We ran WC on the Ge_Si defect in alpha-cristobalite SiO₂ in P4₁2₁2 (1/8 substitution) (remark: doubtful: it includes the strain energy of another functional's geometry) and found that its substitution energy is 3.75 eV.
We ran PBE+D3(BJ) on Bi substituting for Se (site 1 of 3) in Hf4S2Se3Te3 in P3m1 (1 in 9) and found that its lattice constant a is 3.742 Å, its lattice constant c is 24.97 Å, its mean distance from the doped site to its 3 nearest neighbours is 2.928 Å and its change in volume per atom is 0.217 %.
When the (11-20) surface of In2GaPAs2 in P3m1 (4.2 Å film) is calculated with LDA (remark: doubtful: it includes the strain energy of another functional's geometry), the surface energy is 0.59 J/m2.
We ran PET-OMat-S (machine-learned potential) on the In_Zn defect (site 4 of 4) in Zn₂MgO₃ in P3m1 (1/12 substitution) and found that its substitution energy is 1.07 eV.
We ran HSE06@PBE on Na3SbS4 in I-43m and found that its theoretical band gap is 3.05 eV.
When the Sn_In defect in In₂Sc₅N₇ in Immm (1/4 substitution) is calculated with PBEsol, the substitution energy is 0.49 eV.
When Pt3TeS3Se2 in Cm is calculated with PBE (remark: doubtful), the density of states within about 0.4 eV of the Fermi level is 0.225 states/eV per atom.
When CdAl₂ (100) in I4/mmm (6.1 Å thick film) is calculated with PBE, the mean distance to the nearest neighbour is 2.854 Å, the distance between the film's outermost nuclei is 4.478 Å and the shortest distance between two atoms is 2.782 Å.
When the Fe_Cu defect in a sheet of CuC₂N₂S₂ (1/5 substitution) is calculated with LDA (remark: not the ground state), the substitution energy is -1.65 eV.
When Ta₃CN₂ (010) in Ama2 (13.6 Å thick film) is calculated with PBEsol, the density of states within about 0.2 eV of the Fermi level is 0.382 states/eV per atom.
We ran r2SCAN on the Al_Cd defect in spinel Cr₂CdO₄ in Fd-3m (1/4 substitution) and found that its net spin moment of the cell is 24.96 μB and its largest spin moment on one atom is 3.033 μB.
When SnZn₂GeN₄ in Pc is calculated with PET-OMAD-S+D3(BJ) (machine-learned potential), the energy of formation is -0.27 eV/atom.
We ran PBE on the (11-20) surface of 6R-CaSi2 in R-3m (5.8 Å film) and found that its surface energy is 0.78 J/m2.
We ran PBE+D3(BJ) on AlGaAsSb (11-20) in P3m1 (6.3 Å thick film) and found that its electron affinity is 4.33 eV.
We ran r2SCAN on the neutral V_Sc defect in InScN₂ in P3m1 (36-atom supercell at -2% (0001) epitaxial strain) (remark: doubtful) and found that its net spin moment of the cell is 3 μB.
We ran PBE on Sb₂STe₂ in P2₁/m and found that its hole mass (harmonic mean over directions) is 0.200 m_e, its shear modulus (Hill average) is 7.60 GPa, its Young's modulus (Hill average) is 18.72 GPa, its highest zone-centre vibration of the computed cell is 252.2 cm⁻¹, its Poisson's ratio (Hill average) is 0.231 and its longitudinal speed of sound in a polycrystal is 2.018 km/s.